{"compound": "Ir", "space_group": "Fm-3m, #225", "system": "chlorine substituting for iridium at an off-centre position, 108-atom host supercell", "method": "r2SCAN", "middle principal value of the elastic dipole tensor [eV]": 10.4, "highest principal value of the elastic dipole tensor [eV]": 10.4}